* wurtzite aluminum nitride, pair made of Mg substituting for Al and Zr substituting for Al, charge +1, spin 1/2, about Cs symmetry, nucleus: Mg with 4 N at 1.99 to 2.18 Å, part of the defect, 2.18 Å from the atom with the most spin: HSE06 hybrid DFT ²⁵Mg nuclear quadrupole coupling constant 19.1 MHz, asymmetry parameter of the electric-field-gradient (EFG) tensor 0.33, integrated spin magnetization in the atom's Voronoi volume 0.029 electrons, l = 0 projected spin population in the atom's PAW sphere -0.003 electrons, p-orbital spin population in the atom's PAW sphere 0.008 electrons, Nd↑ − Nd↓ in the atom's PAW sphere 0.005 electrons
* In-Ga-Zn oxide (amorphous, 3:1:2 metal atomic ratio), O atom (neighbours Ga at 1.90 Å (which has 4 O), Zn at 2.06 Å (4 O), In at 2.10 Å (6 O), In at 2.45 Å (6 O); 3.74 Å from the defect) at interstitial H (charge -1; as H on metal; nearest metals Zn at 1.7 Å, In at 1.8 Å, In at 2.8 Å, In at 2.8 Å and Ga at 3.4 Å): LAK on r2SCAN geometries (remark: such values missed their lab check; a learned potential made the glass; usually not the lowest form at this charge) C_Q(¹⁷O) 3.18 MHz, EFG tensor asymmetry 0.38
* Ti-for-Ni substitution at the Σ11 (113)[11̄0] symmetric tilt grain boundary in cubic fluorite-type NiSi₂, A = 0.72 nm² per solute: RPBE (remark: not checked against measurements) segregation energy from its most stable form, off the lattice sites beside an empty Ni site, in bulk NiSi2 (negative if bound) (most stable site) -0.84 eV
* anatase TiO₂(001) ALD starting surface with 4.7 terminal hydroxyls (OH) per nm², reaction O-H* + TiBr4 → O-TiBr3* + HBr (first ligand exchange), 1.28 nm² slab cell: r2SCAN+rVV10 (remark: not checked against measurements) energy of reaction between isolated reactants and isolated products -0.03 eV, reaction energy at the most stable site found, from separated reactants to separated products -0.45 eV, reaction energy ΔE, separated reactants → adsorbed products (before desorption) -0.24 eV, desorption energy E_des (gaseous product) 0.22 eV
* α-quartz SiO2 (P3221), Ge on Si's site next to interstitial Cu, charge +2, spin 1/2, about C1 symmetry, nucleus: Si with 4 O at 1.57 to 1.69 Å, 2.75 Å from the atom with the most spin: PBEsol on HSE06 geometries (remark: the isotropic part lacks core polarization) ²⁹Si a_iso 4.82 MHz, A_dip(²⁹Si) (A∥ = A_iso + 2A_dip) -0.41 MHz
* rock salt magnesium oxide, Be–vacancy pair moving on the Mg sublattice, path: the lowest for long-range travel, charge -2: GGA-PBEsol (remark: not checked against measurements) diffusion barrier 1.84 eV
* amorphous In-Ga oxide (In:Ga = 1:5), O atom (bonded to 3 Ga at 1.87 to 2.03 Å), defect-free, quenched sample 8: HSE06 on r2SCAN geometries (remark: such values missed their lab check; a learned potential made the glass) C_Q(¹⁷O) 3.25 MHz
* cubic Ru-Ti compound RuTi (Pm3̄m), vacancy-mediated migration of Os, on the Ti sublattice, in a pair with one Ti vacancy: r2SCAN meta-GGA (remark: not checked against measurements; an upper bound; activation energies built on it missed their lab check) Em (3D) 2.96 eV, E_saddle,max (solute hops) − E_min (solute–vacancy pair) 2.19 eV
* GaAs(110) with one OH on each top Ga and one H on each top As, etch step *Ga + *AsH2 + HBr(g) → *Ga-Br + AsH3(g) (HBr turning AsH2 into AsH3; once the site has reacted with 1 HBr), lateral cell area of 1.35 nm²: r2SCAN+rVV10 (remark: the surface is metastable, as it has a lower form) d(Ga–Br) of the new bond in the product 2.51 Å
* 3C-silicon carbide, pair made of B substituting for Si and B substituting for Si, 3C polytype, charge -1, spin 1/2, about Cs symmetry, nucleus: C with 1 B at 1.65 Å and 3 Si at 1.90 to 1.91 Å, 3.14 Å from the atom with the most spin, mean of 2 alike: HSE06 hybrid DFT isotropic ¹³C hyperfine coupling constant 9.13 MHz, anisotropic ¹³C HFC A_aniso (A∥ = A_iso + 2A_aniso) 3.10 MHz, integrated spin magnetization in the atom's Voronoi volume 0.027 electrons, l = 0 projected spin population in the atom's PAW sphere 0.002 electrons, p-orbital spin population in the atom's PAW sphere 0.015 electrons
* wurtzite zinc oxide, pair made of Ag substituting for Zn and a missing O atom, total magnetic moment 1 μB for q = +2 and 0 μB for q = +1: HISS (remark: such values missed their lab check) free-to-bound emission linewidth at 0 K (electron capture in charge state +2) 0.37 eV
* 2H-tungsten diselenide (P6₃/mmc), pair made of Cl substituting for Se and a missing Se atom, 2H stacking, experimental cell dimensions, defect charge +1, trigonal C3v configuration: HSE06 hybrid DFT mean Cl–W distance (defect Cl to 3 W neighbours) 2.409 Å
* Cu (Fm-3m), cleavage through a sheet of Mg on Cu sites in the (100) plane, 3.92 Mg per nm² or 1 per 4 primitive cells of the plane, neutral cell, cut between atomic planes 1.79 Å apart: r2SCAN meta-GGA normal traction Tn at rigid opening δ = 0.25 Å 15.8 GPa, normal traction Tn at rigid opening δ = 0.45 Å 20.5 GPa, normal traction Tn at rigid opening δ = 0.59 Å 21.2 GPa, normal traction Tn at rigid opening δ = 0.65 Å 21.2 GPa, normal traction Tn at rigid opening δ = 0.9 Å 18.9 GPa, normal traction Tn at rigid opening δ = 1.4 Å 11.9 GPa
* GaN(10-10), with one F on each top Ga and one H on each top N, etch step *GaF + *NH + HCl(g) → *GaF-Cl + *NH-H (HCl splitting its H-Cl bond over GaF and NH), 0.99 nm² cell: r2SCAN+rVV10 newly formed Ga–Cl bond distance in the product state 2.22 Å, newly formed N–H bond distance in the product state 1.03 Å
* one S atom on free-standing graphene with a Stone-Wales defect, at the transition state for passing through: r2SCAN+rVV10 (remark: bonds of the sheet break open; the atom heals the defect) total magnetic moment μ_tot (spin contribution) 0.00 Bohr magnetons, largest absolute site moment pointing against the main moment, in its PAW sphere 0.43 Bohr magnetons, maximum atomic magnetic moment, absolute value integrated over the PAW sphere 0.51 Bohr magnetons
* beta-gallium oxide (C2/m), pair made of F substituting for O and Mg substituting for Ga, charge 0, on the O site with 3 Ga at 1.84 to 1.94 Å and the Ga site with 6 O at 1.94 to 2.07 Å, atom: Mg with 5 O at 1.97 to 2.11 Å and 1 F at 2.11 Å, part of the defect: r2SCAN ΔSCF (remark: such values missed their lab check, which had only other elements; the frozen core may make Mg's shifts 10 to 20% too large) ΔEB(Mg 2p) relative to Mg_Ga (q = -1) 0.78 eV, initial-state contribution to the Mg 2p core-level shift relative to substitutional Mg on the Ga site in charge state -1 0.73 eV, final-state contribution to the Mg 2p core-level shift relative to Mg on the Ga site in charge state -1 0.05 eV
* reaction NiCp(NO)(g) + 5/2 [AlH(CH3)2]2(g) → NiAl(s) + AlCp(g) + 3 Al(CH3)3(g) + HCHO(g) + 3 H2(g) + 1/2 N2(g): ωB97M(2) with measured sublimation enthalpies and rev-vdW-DF2's formation energy of the solid (remark: the same calculation in ωB97M-V missed its lab check) ΔH_298K for the reaction 0.32 eV
* amorphous In-Zn-O with In:Zn = 2:1, In atom (bonded to 6 O at 2.17 to 2.29 Å), no defects, quench #3: HSE06 on r2SCAN geometries (remark: such values missed their lab check, which had only other elements; a learned potential made the glass) C_Q (e²qQ/h) of ¹¹⁵In 143 MHz
* gaseous SiCl2(OH2), name: aquadichlorosilicon: binary-encounter-Bethe (BEB) theory on G0W0 levels//ωB97X-D3(BJ) (remark: not checked against measurements) electron-impact ionization rate constant (Maxwellian EEDF, Te = 2 eV) 4.1e-16 m³/s, electron-impact ionization rate constant (Maxwellian EEDF, Te = 3 eV) 3.2e-15 m³/s, electron-impact ionization rate constant (Maxwellian EEDF, Te = 5 eV) 2e-14 m³/s, electron-impact ionization rate constant (Maxwellian EEDF, Te = 10 eV) 9.7e-14 m³/s
* bare C54-TiSi2(001), C atom (in C6H18N3Ti; bonded to 3 H and N; 5.1 Å above the adsorbate-free surface's top heavy atom; one of 5 alike) of reacted TiCp(NMe2)3 (split into C6H18N3Ti (on Si and Ti) and C5H5 (on Ti)), coverage 0.64 per nm²: r2SCAN on r2SCAN+rVV10 geometries (remark: the thin slab distorts; the surface is metastable, as it has a lower form; other products may be lower) Bader effective charge of carbon in the ground state 0.36 e, initial-state ΔBE(C 1s) range across like atoms (max − min) 0.24 eV
* ordered Hf₀.₅Zr₀.₅O₂ (Pc), pair made of F substituting for O and Y substituting for Zr, chemically ordered alloy, most stable configuration at every charge state: r2SCAN meta-GGA (remark: not checked against measurements) lowest eigenvalue of the elastic dipole tensor in charge state 0 (positive for lattice expansion) 5.3 eV, middle principal value of the elastic dipole tensor Pij at q = 0 (positive = expands the crystal) 7.7 eV, P1 in the 0 charge state (elastic dipole principal values ordered P1 ≥ P2 ≥ P3, positive for dilatation of the crystal) 11.5 eV
* the reaction CoCp2(g) + 2 SiH3CH3(g) → CoSi2(s) + 6 C2H2(g) + 5 H2(g): ωB97M-V with measured sublimation enthalpies and rev-vdW-DF2's formation energy of the solid (remark: this method missed its lab check) ΔH_298K for the reaction 10.77 eV
* bare Pt(111) substrate, ordered monolayer of the alkyne C6H10 (R-C≡CH → RCC* + ½ H2, R = butyl): r2SCAN+rVV10 on rev-vdW-DF2 geometries (remark: this kind of calculation missed its lab check; at one density or more, includes a rearrangement of the surface) energetically most favorable coverage on a per-molecule basis (out of 3.75, 4.28 and 5) 4.28 molecules/nm²
* cubic GaSb (gallium antimonide) (F4̄3m), under uniaxial tension along [221], all other stress components relaxed: RPBE (remark: not checked against measurements) engineering strain corresponding to the ideal tensile strength 17.5 %